Calculated properties

formula	symmetry	theory	largest lasting moment of a d shell in the paramagnet [μB]	largest instantaneous moment of a d shell [μB]	mass enhancement of the quasiparticles
SnNbAs	P4/nmm	PBEsol+DMFT	0.047	1.735	1.087